Simulation summary

HfN (space group Fm-3m), randomly placed Cl atoms on N sites, 5.8 per 100 lattice sites, or 12% of the N sites by DFT-PBEsol → DOS at E<sub>F</sub> 0.33 states/(eV atom)
aluminum (space group Fm-3m), unsupported (111) film with a thickness of 0.92 nm, made, 4-atomic-layer-thick film by RPBE on rescaled r2SCAN geometries → DOS at E<sub>F</sub> 0.506 states/(eV atom)
tantalum arsenide (space group I4<sub>1</sub>md), freestanding 1.28-nm-diameter nanowire oriented along the [110] direction, modeled as a periodic Ta<sub>18</sub>As<sub>18</sub> cell of 36 atoms by RPBE on rescaled r2SCAN geometries (remark: partly reconstructed from the ideal cut) → DOS at E<sub>F</sub> 0.589 states/(eV atom)
Ti5Si3 (space group P63/mcm), randomly placed Si vacancies, 6.2 per 100 lattice sites, or 17% of the Si sites by LDA on PBEsol geometries (remark: run without spin, though such a defect may be magnetic) → DOS at E<sub>F</sub> 0.87 states/(eV atom)
TiSi as a non-crystalline solid, structure obtained by quenching the liquid by DFT-PBEsol (remark: a learned potential made the glass) → density of states at the Fermi energy N(E<sub>F</sub>) 0.65 states/(eV atom), energy above the Pnma crystal 0.269 eV/atom
iridium (space group Fm-3m), randomly distributed N interstitials, c = 12.0/100 per lattice site by DFT-PBEsol → DOS at E<sub>F</sub> 0.91 states/(eV atom)
scandium trialuminide (space group Pm-3m), unsupported (100) film with a thickness of 1.02 nm, made, ordered array of 6 hydrogen adatoms per nm² on the upper face of 5 atomic layers ending in aluminum on both sides by RPBE on rescaled r2SCAN geometries → DOS at E<sub>F</sub> per conductor atom 0.496 states/(eV atom)
TaN (space group P-6m2), randomly placed N vacancies, 11.8 per 100 lattice sites, or 24% of the N sites by r2SCAN on PBEsol geometries → DOS at E<sub>F</sub> 0.26 states/(eV atom)
IrAl (space group Pm-3m), randomly distributed O interstitials, c = 11.8/100 per lattice site by DFT-PBEsol (remark: a cell changed shape, which a film might not allow; not fully relaxed) → DOS at E<sub>F</sub> 0.22 states/(eV atom)
Mo<sub>3</sub>Al (space group Pm-3n), molybdenum atoms randomly occupying aluminum lattice sites, 25% of Al sites, equivalent to 6.2 per 100 total lattice sites by LDA on PBEsol geometries → DOS at E<sub>F</sub> 0.55 states/(eV atom)
Ti (space group P63/mmc), randomly placed interstitial O atoms, 3.1 per 100 lattice sites by DFT-PBEsol → DOS at E<sub>F</sub> 0.91 states/(eV atom)
nickel monoaluminide (space group Pm-3m), nickel atoms randomly occupying aluminum lattice sites, 24% of Al sites, equivalent to 11.8 per 100 total lattice sites by DFT-PBEsol (remark: a cell changed shape, which a film might not allow) → DOS at E<sub>F</sub> 0.61 states/(eV atom)
rhodium aluminide (space group Pm-3m), freestanding 1.2-nm-diameter nanowire oriented along the [110] direction, modeled as a periodic Al<sub>18</sub>Rh<sub>18</sub> cell of 36 atoms by PBEsol + non-self-consistent spin-orbit coupling on rescaled r2SCAN geometries (remark: a slightly lower magnetic state may exist) → DOS at E<sub>F</sub> 0.693 states/(eV atom)
molybdenum disilicide (space group I4/mmm), phosphorus atoms randomly occupying silicon lattice sites, 18% of Si sites, equivalent to 12.2 per 100 total lattice sites by LDA on PBEsol geometries → DOS at E<sub>F</sub> 0.25 states/(eV atom)
NiSi (space group Pnma), free-standing 0.77 nm thick (100) film, 12 atomic layers, both faces Si-terminated and cut 0.87 Å above the next Ni layer, with 5.4 Cl atoms/nm² adsorbed in an ordered layer on the top face by PBEsol on rescaled r2SCAN geometries → DOS at E<sub>F</sub> per conductor atom 0.403 states/(eV atom)
Al<sub>8</sub>Mo<sub>3</sub> as a non-crystalline solid, structure obtained by quenching the liquid by r2SCAN on PBEsol geometries (remark: a learned potential made the glass) → density of states at the Fermi energy N(E<sub>F</sub>) 0.41 states/(eV atom), energy above the C2/m crystal 0.308 eV/atom
tungsten (space group Im-3m), unsupported (110) film with a thickness of 0.67 nm, made, 3-atomic-layer slab, ordered F adsorption on the top side at a coverage of 7 × 10¹⁴ atoms/cm² by PBEsol on rescaled r2SCAN geometries → DOS at E<sub>F</sub> per conductor atom 0.769 states/(eV atom)
tungsten disilicide (space group I4/mmm), phosphorus atoms randomly occupying silicon lattice sites, 5% of Si sites, equivalent to 3.2 per 100 total lattice sites by DFT-PBEsol → DOS at E<sub>F</sub> 0.16 states/(eV atom)
amorphous W48Si12N40, melt-quenched by r2SCAN on PBEsol geometries (remark: a learned potential made the glass) → density of states at the Fermi energy N(E<sub>F</sub>) 0.37 states/(eV atom)
ruthenium (space group P6<sub>3</sub>/mmc), freestanding 1.15-nm-diameter nanowire oriented along the [10-10] direction, 36 atoms in one repeat length by PBEsol on rescaled r2SCAN geometries (remark: functionals differ widely on its moments) → DOS at E<sub>F</sub> 1.37 states/(eV atom)
dinickel silicide (space group Pnma), silicon atoms randomly occupying nickel lattice sites, 9% of Ni sites, equivalent to 6.2 per 100 total lattice sites by DFT-PBEsol → DOS at E<sub>F</sub> 0.40 states/(eV atom)
Au (space group Fm-3m), free-standing 0.73 nm diameter [110] nanowire, 7 atoms per repeat by RPBE on rescaled r2SCAN geometries → DOS at E<sub>F</sub> 0.276 states/(eV atom)
copper dialuminide (space group I4/mcm), randomly distributed C interstitials, c = 2.9/100 per lattice site by LDA on PBEsol geometries → DOS at E<sub>F</sub> 0.32 states/(eV atom)
CuAl (space group C2/m), copper atoms randomly occupying aluminum lattice sites, 6% of Al sites, equivalent to 3.0 per 100 total lattice sites by DFT-PBEsol → DOS at E<sub>F</sub> 0.22 states/(eV atom)